DFT results

| Compound | Case | Theory | Minimum Sr bond length at the lowest-energy domain-wall site [angstrom] | net atomic charge of Sr from Bader analysis, most stable site at the DW [e] | Shortest bond length of Sr in the energetically favoured domain [angstrom] | Sr Bader charge in the more stable domain [e] |
|---|---|---|---|---|---|---|
| Sr in place of Zn at the 180° domain wall on (21-30) in wurtzite ZnO | an IDB* with a kink every 2½ cells, whose step moves those kinks, charge 0, one defect per 89 Å² of wall | r²SCAN+rVV10 | 2.31 | 1.55 | 2.31 | 1.55 |